Simulation summary

Within HSE06, CdBi2Te2Se2 (C2) is found to have a Bi-site bond length averaged over the 4 nearest neighbours of 2.927 Å.

In3AlP3Bi (Cm) was studied in r2SCAN, where its Bi-site bond length averaged over the 4 nearest neighbours equals 2.806 Å.

Zn3BiI3 (Pm) was studied in r2SCAN, where its Bi-site bond length averaged over the 4 nearest neighbours equals 2.624 Å.

Within HSE06, Li3BiSe3S (Cm) is found to have a Bi-site bond length averaged over the 4 nearest neighbours of 2.558 Å.

In2GaAs2Bi (Cm) was studied in r2SCAN, where its Bi-site bond length averaged over the 4 nearest neighbours equals 2.833 Å.